r-BN [R3m], at 1.5 gigapascals / r²SCAN+rVV10 / (V − V_0)/V_0 -3.271 %